With PBEsol on HSE06 geometries, we obtain for a Si dangling bond (backed by two Si and one O) (charge 0; spin moment 1 μB; 0.8 Å into the Si from the interface; nearest its centre are Si at 0.0 Å, O at 1.6 Å and Si at 2.3 Å) in a stack of SiO2 on Si(001) under 1.5% biaxial tension (remark: atoms' shifts narrowly missed their lab check; one small model of the interface) a defect-induced initial-state Si 2p core-level shift for one atom 0.0 Å from the defect center of 0.29 eV, a defect-induced initial-state O 1s core-level shift for one atom 1.6 Å from the defect center of 0.18 eV, a change in Si 2p binding energy on introducing the defect (initial-state model, single atom, lower in value of 2 kinds of site 2.3 Å from the defect centre) of 0.00 eV, an initial-state contribution to the defect-induced Si 2p binding-energy shift ΔE_B of an individual atom 2.3 Å from the defect center (algebraically higher of 2 distinct shifts at that distance) of 0.13 eV, a defect-induced initial-state O 1s core-level shift for one atom 3.1 Å from the defect center of 0.06 eV and a defect-induced initial-state Si 2p core-level shift for one atom 3.2 Å from the defect center of 0.05 eV.

Calculations on interstitial C (charge +2; 0.7 Å into the amorphous SiO2 from the interface; nearest its centre are C at 0.0 Å, O at 1.1 Å and C at 1.4 Å) in a stack of 4H-SiC(112̄0) with an overlayer of SiO₂ with PBEsol on HSE06 geometries (remark: atoms' shifts narrowly missed their lab check; one small model of the interface; atoms move off their sites) yield a defect-induced initial-state Si 2p core-level shift for one atom 3.7 Å from the defect center of 1.12 eV and a defect-induced initial-state C 1s core-level shift for one atom 3.7 Å from the defect center of 0.96 eV.

Calculations on a Si dangling bond (backed by two Si and one O) with added F (charge 0; 0.2 Å into the Si from the Si/SiO2 interface at the channel's upper face; nearest its centre are F at 0.8 Å, Si at 0.8 Å and O at 2.1 Å) in a stack of HfO2/SiO2 on Si(001) with PBEsol on HSE06 geometries (remark: atoms' shifts narrowly missed their lab check; one small model of the interface) yield a defect-induced initial-state Si 2p core-level shift for one atom 3.4 Å from the defect center of -0.05 eV, a defect-induced initial-state O 1s core-level shift for one atom 3.5 Å from the defect center of -0.01 eV, an initial-state ΔBE(Si 2p) due to the defect (single atom, 3rd highest ΔBE of 3 site types 3.7 Å from defect center) of -0.04 eV, an initial-state contribution to the defect-induced Si 2p binding-energy shift ΔE_B of an individual atom 3.7 Å from the defect center (algebraically 2nd highest of 3 distinct shifts at that distance) of 0.03 eV, an initial-state Si 2p core-electron binding energy shift (ΔCEBE) induced by the defect on one atom lying 3.7 Å from its centre, the highest in value of 3 classes at that radius of 0.09 eV and a defect-induced O 1s core-level binding energy shift (initial-state approximation, mean of 2 atoms at 3.8 Å from the defect centre) of -0.03 eV.

With PBEsol on HSE06 geometries, we obtain for an O vacancy (charge 0; 5.6 Å into the amorphous SiO2 from the interface; nearest its centre are Si at 1.3 Å, Si at 1.4 Å and O at 2.3 Å) in a stack of SiO₂ on (001)-oriented Si₀.₇₅Ge₀.₂₅ strained to match the silicon lattice (remark: atoms' shifts narrowly missed their lab check; one small model of the interface; the alloy is an ordered stand-in) an initial-state ΔBE(Si 2p) due to the defect (avg. of 2 atoms, higher ΔBE of 2 site types 4.0 Å from defect center) of 0.12 eV.